DFT results

| Formula | Space group | Case | Method | Remark | N(E) within ~0.2 eV of EF [states/eV per atom] |
|---|---|---|---|---|---|
| W3Mo5 | P-4m2 | on the lattice of Ta3Mo5 | MS0 | doubtful: the average over energy may be far from the value at the Fermi level itself, and can even change the other way | 0.520 |